DFT results

harmonic transition-state theory on RPBE//rev-vdW-DF2 predicts that SiBrI3* dissociation to SiBrI2* + I* over the hexagonal MoSi2(10-11) surface with Si termination (remark: the surface itself rearranges) has a log10 of the backward rate constant in s⁻¹ (300 °C, per site at unit coverages) of 1.0.

harmonic transition-state theory on RPBE//rev-vdW-DF2 predicts that the dissociation of adsorbed SiHCH₃ into adsorbed SiCH₃ and H on Ni(111) (remark: a stray imaginary mode, so a lower structure may lie near; no saddle was found on the path) has a log10 of the backward rate constant in s⁻¹ (300 °C, per site at unit coverages) of 10.1.

harmonic transition-state theory on rev-vdW-DF2 predicts that the reaction SiH2I2* → SiHI2* + H* on Co/Si-terminated CoSi(100) (remark: this method missed its lab check on barriers; it probably has a faster way to split; an earlier saddle may be higher) has a log10 of the backward rate constant in s⁻¹ (300 °C, per site at unit coverages) of 5.5 and a log10 of the reaction probability per collision from the gas (300 °C) of 0.0.

harmonic transition-state theory on rev-vdW-DF2 gives the reaction MoOCl4* + SiH3* → MoOCl3* + SiH3Cl* on Si-terminated Mo5Si3(110) (remark: this method missed its lab check on barriers; a bond is so stretched that an adsorbate may be little more than its pieces; further bonds break past the saddle) a log10 of the backward rate constant in s⁻¹ (300 °C, per site at unit coverages) of -4.9.

harmonic transition-state theory on optB88-vdW//rev-vdW-DF2 gives the reaction BC* → B* + C* on Si-terminated IrSi(011) (axes b < a < c) (remark: the same calculation in rev-vdW-DF2 missed its lab check on barriers) a log10 of the backward rate constant in s⁻¹ (300 °C, per site at unit coverages) of 7.8.

harmonic transition-state theory on r2SCAN+rVV10//rev-vdW-DF2 gives the reaction Al(CH3)2Cl* + RhF6* → Al(CH3)2ClF* + RhF5* on Al/Rh-terminated RhAl(110) (remark: the same calculation in rev-vdW-DF2 missed its lab check on barriers; no saddle, as the path falls straight to the products; further bonds break past the saddle) a log10 of the backward rate constant in s⁻¹ (300 °C, per site at unit coverages) of -23.1.

harmonic transition-state theory on RPBE//rev-vdW-DF2 predicts that the surface reaction AlHCl_ads → AlCl_ads + H_ads on single-crystal Rh(111) has a log10 of the backward rate constant in s⁻¹ (300 °C, per site at unit coverages) of 12.7.

harmonic transition-state theory on optB88-vdW//rev-vdW-DF2 predicts that the reaction Co(iPr-amd)2* → Co(CH3CH(CH2)NC(CH3)NCH(CH3)CH3)(iPr-amd)* + H* on Al/Co-terminated CoAl(110) (iPr-amd: N,N'-diisopropylacetamidinate) (remark: the same calculation in rev-vdW-DF2 missed its lab check on barriers) has a log10 of the backward rate constant in s⁻¹ (300 °C, per site at unit coverages) of -3.4 and a log10 of the reaction probability per collision from the gas (300 °C) of 0.0.

harmonic transition-state theory on RPBE//rev-vdW-DF2 predicts that *SiCl4 → *SiCl3 + *Cl on NbSi2(10-12) (Si-terminated) has a log10 of the backward rate constant in s⁻¹ (300 °C, per site at unit coverages) of 0.8 and a log10 of the reaction probability per collision from the gas (300 °C) of -12.4.

harmonic transition-state theory on r2SCAN+rVV10//rev-vdW-DF2 predicts that the reaction SiF2N(CH3)2* → SiFN(CH3)2* + F* on Si-terminated tetragonal WSi2(112) (remark: the same calculation in rev-vdW-DF2 missed its lab check on barriers; a lower minimum than the products' lies just after the saddle) has a log10 of the backward rate constant in s⁻¹ (300 °C, per site at unit coverages) of 9.1.

harmonic transition-state theory on optB88-vdW//rev-vdW-DF2 gives the decomposition of MoNI3* to MoI3* + N* on the Mo/N-terminated (001) surface of β-Mo2N (remark: the same calculation in rev-vdW-DF2 missed its lab check on barriers; the barrier may be far too high, as the path may not begin at the reactant's lowest pose; only an estimate, as no saddle converged) a log10 of the backward rate constant in s⁻¹ (300 °C, per site at unit coverages) of 7.7.

harmonic transition-state theory on rev-vdW-DF2 gives the reaction Mo(cyclo[C(CHCH3)CHCHCHCHCH])(PhEt)* → Mo(PhEt)* + cyclo[C(CHCH3)CHCHCHCHCH]* on Mo(321) (PhEt: ethylbenzene) (remark: this method missed its lab check on barriers; only an estimate, as no saddle converged) a log10 of the backward rate constant in s⁻¹ (300 °C, per site at unit coverages) of -8.7.

harmonic transition-state theory on RPBE//rev-vdW-DF2 predicts that the dissociation of adsorbed CH3CH2CH3 to adsorbed CH3CH2CH2 and H on Sc/Si-terminated ScSi(010) (unit cell with c < a < b) (remark: the program warned about an electronic state) has a log10 of the backward rate constant in s⁻¹ (300 °C, per site at unit coverages) of 1.9 and a log10 of the reaction probability per collision from the gas (300 °C) of -15.5.

harmonic transition-state theory on r2SCAN+rVV10//rev-vdW-DF2 predicts that the surface reaction WHCl5(ads) + H(ads) → WCl5(ads) + H2(ads) on W(110) (remark: the same calculation in rev-vdW-DF2 missed its lab check on barriers; only an estimate, as no saddle converged) has a log10 of the backward rate constant in s⁻¹ (300 °C, per site at unit coverages) of -5.3.

harmonic transition-state theory on RPBE//rev-vdW-DF2 predicts that *Al(CH3)2BrCl → *Al(CH3)2Br + *Cl on Al3Ti(110) (Al-terminated) (remark: an adsorbate has partly split; the path may rise further; only an estimate, as no saddle converged; further bonds break past the saddle) has a log10 of the backward rate constant in s⁻¹ (300 °C, per site at unit coverages) of 8.5.

harmonic transition-state theory on RPBE//rev-vdW-DF2 predicts that the reaction Ti(C6H6)* → Ti(cyclo[CCHCHCHCHCH])* + H* on Al-terminated γ-TiAl(110) has a log10 of the backward rate constant in s⁻¹ (300 °C, per site at unit coverages) of 1.2.

harmonic transition-state theory on optB88-vdW//rev-vdW-DF2 gives the reaction Al(C2H5)(Cp)* → Al(Cp)* + C2H5* on Al-terminated θ-CuAl2(001) (remark: the same calculation in rev-vdW-DF2 missed its lab check on barriers; the path may not begin at the reactant's pose) a log10 of the backward rate constant in s⁻¹ (300 °C, per site at unit coverages) of 7.4.

harmonic transition-state theory on r2SCAN+rVV10//rev-vdW-DF2 gives the reaction Al(CH3CH(CH2)CH3)2(CH3)* → Al(CH3CH(CH2)CH3)2* + CH3* on Al-terminated Al3Ta(110) (remark: the same calculation in rev-vdW-DF2 missed its lab check on barriers) a log10 of the backward rate constant in s⁻¹ (300 °C, per site at unit coverages) of 9.8 and a log10 of the reaction probability per collision from the gas (300 °C) of 0.0.

harmonic transition-state theory on r2SCAN+rVV10//rev-vdW-DF2 gives the dissociation of adsorbed SiH3I into adsorbed SiH2I and H on the Si/Ti-terminated Ti5Si3(0001) surface (remark: the same calculation in rev-vdW-DF2 missed its lab check on barriers; run without spin, with rev-vdW-DF2's change with spin added; the program warned about an electronic state; the barrier may be too low, as DFT didn't follow the whole path; it probably has a faster way to split) a log10 of the backward rate constant in s⁻¹ (300 °C, per site at unit coverages) of -0.1 and a log10 of the reaction probability per collision from the gas (300 °C) of 0.0.

harmonic transition-state theory on RPBE//rev-vdW-DF2 gives SiI3OC(CH3)(CHC(CH3)(O))* → SiI2OC(CH3)(CHC(CH3)(O))* + I* on the Si-terminated PtSi(011) surface (b < a < c) (remark: the barrier may be too low, as DFT didn't follow the whole path) a log10 of the backward rate constant in s⁻¹ (300 °C, per site at unit coverages) of -0.1 and a log10 of the reaction probability per collision from the gas (300 °C) of -0.4.

harmonic transition-state theory on RPBE//rev-vdW-DF2 predicts that the surface reaction AlHF_ads → AlF_ads + H_ads on single-crystal Ir(111) (remark: no saddle was found on the path) has a log10 of the backward rate constant in s⁻¹ (300 °C, per site at unit coverages) of 12.5.

harmonic transition-state theory on rev-vdW-DF2 predicts that SiH3OC(CH3)(CHC(CH3)(O))* → acac* + SiH3* on Ni/Si-terminated NiSi(111) (acac: acetylacetonate) (remark: this method missed its lab check on barriers) has a log10 of the backward rate constant in s⁻¹ (300 °C, per site at unit coverages) of 2.2 and a log10 of the reaction probability per collision from the gas (300 °C) of 0.0.

harmonic transition-state theory on r2SCAN+rVV10//rev-vdW-DF2 gives the decomposition of RuF4* to RuF3* + F* over aluminum-terminated RuAl(100) with preadsorbed carbon (7.4 atoms/nm²) (1.07 nm² surface supercell) (remark: the same calculation in rev-vdW-DF2 missed its lab check on clean surfaces' barriers; the surface itself rearranges; the layer rearranges into a lower form than its reference; the layer has a lower arrangement that the search missed; the search may have missed a lower arrangement of the layer; may be too fast, as any rise to the separated fragments isn't counted; further bonds break past the saddle) a log10 of the backward rate constant in s⁻¹ (300 °C, per site at unit coverages) of 8.4.

harmonic transition-state theory on RPBE//rev-vdW-DF2 predicts that the surface reaction BH2N(C(CH3)(NCH3))(CH3)(ads) → BHN(C(CH3)(NCH3))(CH3)(ads) + H(ads) on Ru(10-15) (remark: a bond is so stretched that an adsorbate may be little more than its pieces) has a log10 of the backward rate constant in s⁻¹ (300 °C, per site at unit coverages) of 3.6.

harmonic transition-state theory on r2SCAN+rVV10//rev-vdW-DF2 gives iodine transfer from adsorbed SiI3N(C(CH3)(NCH3))(CH3) to the Si-terminated (111) face of NiSi2 (forming SiI2N(C(CH3)(NCH3))(CH3)* + I*) (remark: the same calculation in rev-vdW-DF2 missed its lab check on barriers) a log10 of the backward rate constant in s⁻¹ (300 °C, per site at unit coverages) of -3.0 and a log10 of the reaction probability per collision from the gas (300 °C) of -2.4.

harmonic transition-state theory on r2SCAN+rVV10//rev-vdW-DF2 predicts that breakdown of CCHCCHCO already adsorbed on cobalt (0001) into CHCCHC* and CO* (remark: the same calculation in rev-vdW-DF2 missed its lab check on barriers) has a log10 of the backward rate constant in s⁻¹ (300 °C, per site at unit coverages) of 1.1.

harmonic transition-state theory on optB88-vdW//rev-vdW-DF2 gives Ti(NH2)I4(ads) → TiI4(ads) + NH2(ads) on mixed-terminated (N/Ti) TiN(100) (remark: the same calculation in rev-vdW-DF2 missed its lab check on barriers; an adsorbed state has a lower form, perhaps behind a barrier; a lower minimum than the products' lies just after the saddle) a log10 of the backward rate constant in s⁻¹ (300 °C, per site at unit coverages) of 13.1.

harmonic transition-state theory on RPBE//rev-vdW-DF2 predicts that the reaction CH3N(CH3)CHO* → CH3N(CH3)CO* + H* on Cu(111) has a log10 of the backward rate constant in s⁻¹ (300 °C, per site at unit coverages) of 6.9 and a log10 of the reaction probability per collision from the gas (300 °C) of -15.8.